## amorphous In-Ga-Zn-O (In:Ga:Zn = 3:1:2), In atom (bonded to 6 O and 1 H; to 6 O without the defect; 2.35 Å from the defect) at interstitial H (charge -1; as H on metal; nearest metals Ga at 1.7 Å, In at 1.9 Å, In at 2.3 Å, Zn at 3.2 Å and Ga at 3.5 Å)
HSE06 on r²SCAN geometries results
remark: such values missed their lab check, which had only other elements; a learned potential made the glass; usually not the lowest form at this charge
nuclear quadrupole interaction constant C_Q(¹¹⁵In): -181 MHz

## amorphous In-Ga-Zn oxide (In:Ga:Zn = 10:1:1), In atom (bonded to 5 O at 2.02 to 2.36 Å), defect-free, quenched sample 7
HSE06 on r²SCAN geometries results
remark: such values missed their lab check, which had only other elements; a learned potential made the glass
nuclear quadrupole interaction constant C_Q(¹¹⁵In): 326 MHz

## amorphous In-Ga-Zn-O (In:Ga:Zn = 4:2:3), In atom (bonded to 5 O; 2.58 Å from the defect) at an O vacancy with one H 2.2 Å away (charge -1; as H on metal; the missing O was bonded to 1 In, 1 Ga and 2 Zn; the metals nearest to the vacant site are Zn at 1.4 Å, Ga at 1.5 Å, Zn at 2.0 Å, In at 2.4 Å and Zn at 3.4 Å)
LAK on r²SCAN geometries results
remark: such values missed their lab check, which had only other elements; a learned potential made the glass; it may ionize in a larger cell; metals trap two of the electrons, and in HSE06 such forms are almost never as stable as charge +1
nuclear quadrupole interaction constant C_Q(¹¹⁵In): -160 MHz

## amorphous In-Ga-O with In:Ga = 1:1, In atom (bonded to 6 O; 3.55 Å from the defect) at interstitial H (charge +1; as a hydroxyl; nearest metals In at 2.7 Å, In at 2.7 Å, In at 2.8 Å, Ga at 3.0 Å and Ga at 3.4 Å)
LAK on r²SCAN geometries results
remark: such values missed their lab check, which had only other elements; a learned potential made the glass
nuclear quadrupole interaction constant C_Q(¹¹⁵In): -392 MHz

## amorphous In-Zn-O with In:Zn = 1:2, In atom (bonded to 6 O at 2.07 to 2.33 Å), no defects, quench #3
r2SCAN results
remark: such values missed their lab check, which had only other elements; a learned potential made the glass
nuclear quadrupole interaction constant C_Q(¹¹⁵In): 216 MHz
quadrupole asymmetry parameter η: 0.57

## amorphous In-Ga-O with In:Ga = 1:2, In atom (bonded to 6 O; 3.23 Å from the defect) at an O vacancy holding one H (charge -1; as H on metal; the missing O was bonded to 2 Ga; nearest metals Ga at 1.4 Å, Ga at 1.7 Å, Ga at 2.6 Å, In at 2.9 Å and In at 3.5 Å)
LAK on r²SCAN geometries results
remark: such values missed their lab check, which had only other elements; a learned potential made the glass; metals trap two of the electrons, and in HSE06 such forms are almost never as stable as charge +1
nuclear quadrupole interaction constant C_Q(¹¹⁵In): 239 MHz

## amorphous In-Ga-Zn oxide (In:Ga:Zn = 3:2:1), In atom (with a share of the trapped electrons; neighbours O at 2.11, 2.12, 2.21, 2.48 and 2.48 Å; nearest metal In at 3.02 Å; 4.49 Å from the defect) at an O vacancy holding one H (charge -1; as H on metal; the missing O was bonded to 2 In, 1 Ga and 1 Zn; nearest metals Zn at 1.8 Å, Ga at 2.0 Å, In at 2.2 Å, In at 2.6 Å and In at 3.3 Å)
LAK on r²SCAN geometries results
remark: such values missed their lab check, which had only other elements; a learned potential made the glass; it may ionize in a larger cell; metals trap two of the electrons, and in HSE06 such forms are almost never as stable as charge +1; includes a lasting rearrangement of the glass; the sign means little, as η is near 1
nuclear quadrupole interaction constant C_Q(¹¹⁵In): 184 MHz
quadrupole asymmetry parameter η: 0.94

## amorphous In-Ga-Zn-O (In:Ga:Zn = 4:1:1), In atom (bonded to 5 O; 3.42 Å from the defect) at interstitial H (charge +1; as a hydroxyl; nearest metals Ga at 2.3 Å, Ga at 2.6 Å, In at 2.7 Å, Zn at 3.2 Å and In at 3.2 Å)
r2SCAN results
remark: such values missed their lab check, which had only other elements; a learned potential made the glass
nuclear quadrupole interaction constant C_Q(¹¹⁵In): 276 MHz
quadrupole asymmetry parameter η: 0.27

## amorphous In-Ga-Zn-O (In:Ga:Zn = 2:1:3), In atom (bonded to 5 O at 2.02 to 2.20 Å), no defects, quench #5
r2SCAN results
remark: such values missed their lab check, which had only other elements; a learned potential made the glass
nuclear quadrupole interaction constant C_Q(¹¹⁵In): -123 MHz
quadrupole asymmetry parameter η: 0.09

## amorphous In-Ga-Zn-O (In:Ga:Zn = 3:1:1), In atom (bonded to 5 O; to 6 O without the defect; 2.76 Å from the defect) at an O vacancy (charge +2; the missing O was bonded to 4 In; nearest metals In at 2.2 Å, In at 2.4 Å, In at 2.5 Å, In at 2.8 Å and Zn at 3.3 Å)
HSE06 on r²SCAN geometries results
remark: such values missed their lab check, which had only other elements; a learned potential made the glass; includes a lasting rearrangement of the glass
nuclear quadrupole interaction constant C_Q(¹¹⁵In): 327 MHz

## amorphous In-Ga oxide (In:Ga = 3:1), In atom (bonded to 5 O; 3.85 Å from the defect) at an O vacancy holding one H (charge -1; as H on metal; the missing O was bonded to 4 In; nearest metals In at 1.7 Å, In at 2.3 Å, In at 2.4 Å, In at 2.7 Å and In at 3.2 Å)
r2SCAN results
remark: such values missed their lab check, which had only other elements; a learned potential made the glass; it may ionize in a larger cell; metals trap two of the electrons, and in HSE06 such forms are almost never as stable as charge +1
nuclear quadrupole interaction constant C_Q(¹¹⁵In): 347 MHz
quadrupole asymmetry parameter η: 0.15

## amorphous In-Ga-Zn-O (In:Ga:Zn = 2:3:1), In atom (bonded to 4 O; to 5 O without the defect; 3.90 Å from the defect) at an O vacancy (charge 0; the missing O was bonded to 1 In, 1 Ga and 2 Zn; nearest metals Ga at 1.3 Å, Zn at 1.8 Å, Zn at 1.9 Å, In at 2.4 Å and In at 3.3 Å)
r2SCAN results
remark: such values missed their lab check, which had only other elements; a learned potential made the glass
nuclear quadrupole interaction constant C_Q(¹¹⁵In): 665 MHz
quadrupole asymmetry parameter η: 0.19

## amorphous In-Ga-Zn-O (In:Ga:Zn = 1:4:1), In atom (bonded to 5 O and 1 H; to 6 O without the defect; 1.87 Å from the defect) at interstitial H (charge -1; as H on metal; nearest metals Zn at 1.8 Å, In at 1.9 Å, Ga at 2.9 Å, Zn at 2.9 Å and In at 3.1 Å)
r2SCAN results
remark: such values missed their lab check, which had only other elements; a learned potential made the glass; usually not the lowest form at this charge
nuclear quadrupole interaction constant C_Q(¹¹⁵In): -203 MHz
quadrupole asymmetry parameter η: 0.76

## amorphous In-Zn-O with In:Zn = 1:3, In atom (bonded to 6 O; to 5 O without the defect; 2.43 Å from the defect) at an O vacancy (charge +2; the missing O was bonded to 2 In and 1 Zn; nearest metals In at 2.4 Å, In at 2.4 Å, Zn at 2.7 Å, Zn at 3.0 Å and Zn at 3.4 Å)
LAK on r²SCAN geometries results
remark: such values missed their lab check, which had only other elements; a learned potential made the glass
nuclear quadrupole interaction constant C_Q(¹¹⁵In): 214 MHz

## amorphous In-Ga-Zn oxide (In:Ga:Zn = 5:1:3), In atom (bonded to 6 O; 3.82 Å from the defect) at an O vacancy with one H 2.5 Å away (charge -1; as H on metal; the missing O was bonded to 3 In and 1 Zn; the metals nearest to the vacant site are In at 1.6 Å, In at 1.8 Å, Zn at 2.7 Å, In at 2.7 Å and In at 3.3 Å)
r2SCAN results
remark: such values missed their lab check, which had only other elements; a learned potential made the glass; metals trap two of the electrons, and in HSE06 such forms are almost never as stable as charge +1
nuclear quadrupole interaction constant C_Q(¹¹⁵In): -41 MHz
quadrupole asymmetry parameter η: 0.82

## amorphous In-Zn-O with In:Zn = 1:1, In atom (with a share of the trapped electrons; neighbours O at 2.12, 2.13, 2.14 and 2.24 Å; nearest metal Zn at 2.66 Å; 3.12 Å from the defect) at interstitial H (charge -1; as a hydroxyl; nearest metals In at 2.5 Å, In at 2.7 Å, In at 2.8 Å, In at 2.8 Å and In at 3.1 Å)
r2SCAN results
remark: such values missed their lab check, which had only other elements; a learned potential made the glass; it may ionize in a larger cell; metals trap two of the electrons, and in HSE06 such forms are almost never as stable as charge +1
nuclear quadrupole interaction constant C_Q(¹¹⁵In): -148 MHz
quadrupole asymmetry parameter η: 0.89